{"compound": "gaseous YH(NMe2)2", "system": "name: bis(dimethylamido)hydridoyttrium", "method": "ωB97X-D3(BJ)", "Y–H distance (center to ligand) [Å]": 2.038, "Y–N distance (center to ligand) [Å]": 2.129, "angle between the Y–H and Y–N bonds [deg]": 120, "angle between two Y–N bonds [deg]": 120}